Simulation summary

scheelite-type potassium tetraoxotechnetate(VII) / r2SCAN / depth of the self-trapped hole's level: 2.11 eV / hole self-trapping energy: 0.717 eV
Ca<sub>2</sub>Ni<sub>3</sub>O<sub>8</sub> (space group No. 12) / r2SCAN / depth of the self-trapped hole's level: 0.19 eV / hole self-trapping energy: 0.05 eV
LaHf<sub>2</sub>F<sub>11</sub> (space group No. 72) / r2SCAN / depth of the self-trapped hole's level: 4.82 eV / hole self-trapping energy: 2.005 eV
LaSb<sub>3</sub>O<sub>9</sub> (space group No. 63) / r2SCAN / depth of the self-trapped hole's level: 1.56 eV / hole self-trapping energy: 0.431 eV
CaCu<sub>2</sub>O<sub>4</sub> (space group No. 88) / r2SCAN / depth of the self-trapped hole's level: 0.26 eV / hole self-trapping energy: 0.026 eV
calcium carbonate (CaCO<sub>3</sub>) (space group No. 2) / r2SCAN / depth of the self-trapped hole's level: 2.45 eV / hole self-trapping energy: 1.09 eV
lanarkite (dilead oxide sulfate) / r2SCAN / depth of the self-trapped hole's level: 1.67 eV / hole self-trapping energy: 0.57 eV
MgZnSnO<sub>4</sub> (space group No. 74) / r2SCAN / depth of the self-trapped hole's level: 1.70 eV / hole self-trapping energy: 0.583 eV